Calculations on Ta5W4Zn (space group P4/mmm) with r2SCAN yield a real part ε1 of the complex permittivity for 633 nm light of -0.15 and an ε2 at 633 nm of 23. With r2SCAN+U, we obtain for K3CeP2O8 (space group P2_1/m, #11) a calculated band gap of 2.1 eV. Calculations on orthorhombic lead bismuth niobate with r2SCAN yield an energy offset between the first and second valence bands of 0.00 eV. With r2SCAN, we obtain for Sr3Ac2UN6 (space group C2/m) a hull distance of 0.0 meV per atom, a cohesive energy of the solid of 5.18 eV per atom, a ρ of 7.71 g/cm3 and a ΔEf with SOC of -1.311 eV per atom. Calculations on C8H8S4 (space group P2_1/c, #14) with r2SCAN+rVV10 shifted to the HSE06 gap yield a calculated absorption edge offset above Eg of 0.00 eV, a direct absorption edge (α = 10 μm⁻¹) of 2.80 eV, a direct absorption coefficient at 589 nm of 0.00 per μm and a theoretical maximum power conversion efficiency of a 0.5 μm thick solar cell from direct absorption of 9.7 %. With r2SCAN, we obtain for BiGa2Sr5 (space group I4/mcm, #140) a 6p-projected electron count per Bi site in the occupied bands of 4.9 and a mean energy of the filled bismuth 6p states measured from the Fermi level of -2.22 eV. Calculations on Al3GaBa (space group I4mm, #107) with r2SCAN yield a 5p-projected electron count per Ba site in the occupied bands of 5.9, a mean energy of the filled barium 5p states measured from the Fermi level of -13.70 eV, a 4s-projected electron count per Ga site in the occupied bands of 1.1, a mean energy of the filled gallium 4s states measured from the Fermi level of -6.83 eV, a 4p-projected electron count per Ga site in the occupied bands of 2.6 and a mean energy of the filled gallium 4p states measured from the Fermi level of -2.89 eV. Calculations on Al3Ti4Zr6Sb3 (space group P-62m, #189) with r2SCAN yield a mean atoms-in-molecules (AIM) charge on Zr of 0.96 e, a mean atoms-in-molecules (AIM) charge on Ti of 0.90 e, a mean atoms-in-molecules (AIM) charge on Al of -1.31 e and a mean atoms-in-molecules (AIM) charge on Sb of -1.82 e. Calculations on Rb4OIBr (space group Cmcm, #63) with r2SCAN+rVV10 yield an effective electron mass in the a direction of 0.37 m_e, a c-axis electron effective mass of 0.37 m_e and an electron effective mass along the b axis of 0.43 m_e. With r2SCAN shifted to the HSE06 gap, we obtain for Al3Ca2Si3O13 (space group P2_1/m, #11) a calculated absorption edge offset above Eg of 0.13 eV, a direct absorption edge (α = 10 μm⁻¹) of 2.42 eV, a direct absorption coefficient at 589 nm of 4.1 per μm and a theoretical maximum power conversion efficiency of a 0.5 μm thick solar cell from direct absorption of 22.5 %. With r2SCAN, we obtain for C8H12N2O5 (space group P-1, #2) a non-SOC r2SCAN band gap of 4.77 eV. Calculations on Pt2MnNb (space group P4/mmm, #123) with r2SCAN yield a real part ε1 of the complex permittivity for 633 nm light of 12 and an ε2 at 633 nm of 37. Calculations on C26H22CuN8O12 (space group P-1, #2) with r2SCAN+rVV10 yield a magnetization of 0.018 T. Calculations on LiXe3F12As (space group P2_1, #4) with r2SCAN+rVV10 yield an effective hole mass for density of states calculations of 24 m_e, an effective valence band density of states (300 K) of 2.9e+21 cm⁻³ and an energy offset between the first and second valence bands of 0.00 eV. With r2SCAN, we obtain for Cu3Bi2O8 (space group P2_1/c, #14) a shear modulus of 38.3 GPa, a Young's modulus (Y) of 99.7 GPa, a Poisson ratio (ν) of 0.30, a ρ of 7.45 g/cm3, a bulk modulus B of 70.3 GPa and an A^U of 1.6. With r2SCAN, we obtain for Ga3InTi5 (space group P6_3/mcm, #193) a dNN(Ti–Ga) of 2.55 Å, a shortest In–In distance of 2.75 Å and a shortest Ti–Ti distance of 2.75 Å. With r2SCAN, we obtain for FrOH·H2O (space group Cmc2_1, #36) a CBM effective mass of 0.36 m_e. With r2SCAN, we obtain for TaRhBa2O6 (space group Fm-3m, #225) a C11 of 347 GPa, a C12 of 94.0 GPa and a C44 of 89.4 GPa. Calculations on Ga2Pt4Ba3 (space group C2/m, #12) with r2SCAN yield a Bader volume averaged over Ba sites of 26.8 Å3, a Bader volume averaged over Pt sites of 29.4 Å3 and a Bader volume averaged over Ga sites of 17.3 Å3. Calculations on Tl3HSe2O8 (space group Cm, #8) with r2SCAN yield a CBM effective mass of 1.60 m_e. Calculations on Cs5O2 (space group C2/c, #15) with r2SCAN+rVV10 yield a Bader volume averaged over Cs sites of 56.5 Å3 and a Bader volume averaged over O sites of 20.5 Å3. Calculations on Au4HfY (space group P4/mmm, #123) with r2SCAN yield an unscreened free-electron (Drude) plasma energy of 3.86 eV, a lowest principal unscreened plasma frequency of 2.36 eV, a lowest plasmon energy of 11.16 eV, a total solar absorptance of an opaque surface of 50 %, a visible light transmission (VLT) through a 10 nm film of 23 % and a hyperbolic bandwidth of 0.00 eV. With r2SCAN, we obtain for HgPdNa (space group Imma, #74) a Bader volume averaged over Na sites of 9.8 Å3, a Bader volume averaged over Pd sites of 24.5 Å3 and a Bader volume averaged over Hg sites of 27.7 Å3. Calculations on V2Fe5SiB2 (space group P4/mbm) with r2SCAN yield a formation energy from the elements of -0.3 eV per atom. With r2SCAN+rVV10 shifted to the HSE06 gap, we obtain for RuTlCs2Cl6 (space group Fm-3m, #225) a direct absorption coefficient at 589 nm of 0.00 per μm and a theoretical maximum power conversion efficiency of a 0.5 μm thick solar cell from direct absorption of 5.6 %. With r2SCAN+rVV10, we obtain for C15H10ClN3O5 (space group P-1) a dNN(H–N) of 1.03 Å, a dNN(C–H) of 1.08 Å, a dNN(C–O) of 1.23 Å, a dNN(O–N) of 1.23 Å, a dNN(C–N) of 1.29 Å and a shortest C–C distance of 1.37 Å. With r2SCAN, we obtain for Sn2Rh4Sr (space group P4_2/mnm, #136) a total DOS at the Fermi energy calculated with SOC of 0.46 per eV per atom. With r2SCAN+U+rVV10, we obtain for Cu(H3PO4)2(H2PO4)2 (space group P-1) a calculated band gap of 3.0 eV. Calculations on the 119Sn Mössbauer spectrum of Ca3In4Sn (space group Cmcm) with r2SCAN yield a δIS (Sn, rel. to CaSnO3 or SnO2) of 1.96 mm/s, a Sn quadrupole splitting of 1.35 mm/s, an electric field gradient Vzz at Sn of -15.7 ×10²¹ V/m² and a (Vxx − Vyy)/Vzz at the Sn site of 0.48. With r2SCAN, we obtain for ZnNi2CoN (space group P4/mmm, #123) an electronic DOS at the Fermi energy of 0.35 per eV per atom. Calculations on C12H16ClN (space group P2_1, #4) with r2SCAN+rVV10 yield a Bader volume averaged over C sites of 11.2 Å3, a Bader volume averaged over H sites of 6.0 Å3, a Bader volume averaged over N sites of 10.6 Å3 and a Bader volume averaged over Cl sites of 34.9 Å3. Calculations on Bi4Rh2Mg (space group R-3m, #166) with r2SCAN+rVV10 yield a real part ε1 of the complex permittivity for 633 nm light of -7.0 and an ε2 at 633 nm of 20.